First-principles data

Formula	Space group	System	Method	Remark	ΔE_sub [eV]
CoNiSi4	Pmmn, no. 59	copper replacing cobalt, 1 out of 4	SevenNet-l3i5 (machine-learned potential)	-	2.49
CoIn5	I4/mcm	Ni substituting for Co, 1 in 4	MACE-MPA-0 (machine-learned potential)	-	-0.39
SrV2O6	C2/m, no. 12	potassium replacing strontium, 1 out of 6	r2SCAN+D3(BJ)	doubtful: it includes the strain energy of another functional's geometry	5.33
ZnV2O4	I41/amd	Bi substituting for V, 1 in 8	optPBE-vdW	doubtful: it includes the strain energy of another functional's geometry	4.79
LaNiN	P42/mmc, no. 131	chlorine replacing nitrogen, 1 out of 8	HSE06	-	1.11
CaMg2Au2	P2/m, no. 10	palladium replacing gold, 1 out of 12	PET-OMat-S (machine-learned potential)	-	0.09
Sn5Te7	P-3m1	In substituting for Sn (site 2 of 3), 1 in 15	LDA	doubtful: it includes the strain energy of another functional's geometry	-0.20
NbMoSi2C4	P3m1, no. 156	indium replacing molybdenum, 1 out of 4	PBEsol	-	0.85
BaZn3Al4	P4/mmm, no. 123	silicon replacing aluminum, 1 out of 16	r2SCAN	doubtful	0.39
L12 PtNi3	Pm-3m, no. 221	iridium replacing platinum, 1 out of 8	PBEsol	-	0.42
Hf4CN2	I-4m2	Cl substituting for N (site 1 of 2), 1 in 10	r2SCAN	doubtful: two programs disagree under PBEsol	3.70
1T-PdSe2	P-3m1	Pt substituting for Pd, 1 in 9	PET-OMat-S (machine-learned potential)	doubtful: it includes the strain energy of another functional's geometry	-0.32
CaScAu4	P4/mmm	Pt substituting for Au (next to 5 Au, 4 Ca and 1 Sc), 1 in 16	HSE06	-	-0.08
Cu3AsS2Se2	Fmm2	P substituting for As, 1 in 4	r2SCAN	-	-0.27
ordered Mg0.5Cd0.25Zn0.25S	I-42m, no. 121	copper replacing cadmium, 1 out of 4	r2SCAN	-	1.87
HfRh4Zn2Si	P4/mmm	Ge substituting for Si, 1 in 4	PBEsol	-	0.68
BaLaAgS3	Cmcm	Sb substituting for S (5-fold site), 1 in 18	SevenNet-l3i5 (machine-learned potential)	-	2.57
MgRuFeP2	I-4m2, no. 119	nickel replacing ruthenium, 1 out of 5	r2SCAN	-	0.23
GeSe2	I-42d	Co substituting for Ge, 1 in 10	PET-OMat-S (machine-learned potential)	-	1.47
Mg2RhSn	P63/mmc, no. 194	gold replacing rhodium, 1 out of 8	PBEsol	-	0.14
ZnS	Cm, no. 8	silicon replacing sulfur (site 4 of 5), 1 out of 20	r2SCAN+D3(BJ)-ATM	doubtful	4.84
Al4Zr2C5	R-3m, no. 166	gold replacing aluminum (site 1 of 2), 1 out of 12	PBEsol	-	4.92
Ir2Ga9	Pc, no. 7	zinc replacing gallium (site 4 of 9), 1 out of 36	PET-OMat-S (machine-learned potential)	-	0.18
SrMg2Pd	Cmcm, no. 63	barium replacing strontium, 1 out of 8	r2SCAN	-	0.14